DFT results

V2WO8 (space group Cmm2, no. 35), +1% biaxial strain in the (001) plane, other dimensions held by r2SCAN -> mean distance to the closest neighbouring atom 1.751 Å, smallest first-neighbour distance of vanadium 1.603 Å, longest V–X distance (X = first-shell neighbor) 2.008 Å
wolframite-type InNbO4, +1.5% uniaxial strain along [010], other dimensions held by r2SCAN -> mean distance to the closest neighbouring atom 1.961 Å, smallest first-neighbour distance of niobium 1.890 Å, longest Nb–X distance (X = first-shell neighbor) 2.168 Å
Cs2Mg2KTlTe4 (space group Cm), +4.5% shear strain between [100] and [010] by HSE06 -> mean distance to the closest neighbouring atom 3.097 Å, smallest first-neighbour distance of potassium 3.355 Å, longest K–X distance (X = first-shell neighbor) 4.001 Å
Nb2Ru3 (space group I4/mmm, no. 139), on the lattice of V2Ru3 by r2SCAN -> mean distance to the closest neighbouring atom 2.537 Å, mean distance between the niobium site and the 8 closest atoms 2.577 Å